Calculated properties

BaSrSeTe [R3m], (11-20) surface, 9.3 Å film | WC | electron affinity χ: 2.35 eV
Ga4AlPSb4 [Imm2] | HSE06 hybrid DFT | calculated band gap: 0.87 eV
triclinic Ba6FeCoC8 [No. 2] | r2SCAN meta-GGA | net spin moment: 0.08 Bohr magnetons per atom
tetragonal Y2Ir3GaSi4 [No. 115], Al substitutional on Ga, sublattice concentration 1/4 | HSE06 hybrid DFT | density of electronic states g(E) within roughly 0.4 eV on either side of the Fermi level: 0.365 states/eV per atom
trigonal Hf3PtSe8 [No. 164] | HSE06+D3(BJ) | calculated widest DOS gap near the Fermi level EF: 0.771 eV | calculated HOMO-LUMO gap: 0.771 eV
C15 TaCo2 [No. 227], Ir substitutional on Co, sublattice concentration 1/16 | r2SCAN meta-GGA | lattice constant a: 6.793 Å | average distance from the dopant site to its 6 nearest neighbors: 2.470 Å | relative change in volume per atom: 1.719 %
hexagonal TaCrAlC(10-10) surface [No. 186], film 7.7 angstroms in thickness | AM05 (remark: doubtful) | electron work function: 3.92 eV
rhombohedral Zn7S6Se [No. 160], neutral S vacancy (site 3 of 6), 42-atom supercell, referenced to the pure elements | DFT-LDA (remark: doubtful: it includes the strain energy of another functional's geometry) | formation energy: 4.43 eV
tetragonal RbCl2F [No. 123] | HSE06 hybrid DFT | lattice constant a: 3.991 Å | c: 7.014 Å
tetragonal TiNb2Cu(110) surface [No. 99], film 9.2 angstroms in thickness | r2SCAN meta-GGA | electron work function: 4.41 eV
I [Cmcm], neutral I vacancy (site 2 of 2), 32-atom cell, from the pure elements | r²SCAN+D3(BJ) | formation energy: 1.00 eV
Mo8IrRuPt4Ni2 [Imm2] | optPBE-vdW | formation enthalpy: -0.09 eV/atom
tetragonal FePt4PdP [No. 123] | PBEsol+DMFT (remark: not the ground state) | largest lasting magnetic moment of any d shell in the paramagnetic regime: 3.090 μ_B | max. d-shell μ_inst: 3.188 μ_B
monoclinic ordered InP0.375As0.625 [No. 8] | r2SCAN meta-GGA | lattice constant a: 14.78 Å | b-axis lattice constant: 8.531 Å | c: 7.383 Å
monoclinic Pb2Sn2SeTe3(010) surface [No. 12], film 4.4 angstroms in thickness | r²SCAN+rVV10 (remark: doubtful: it includes the strain energy of another functional's geometry) | surface energy: 0.30 J/m^2
FePd2Au [P4/mmm], (110) surface, 7.8 Å film | HSE12s | net spin moment: 0.99 Bohr magnetons per atom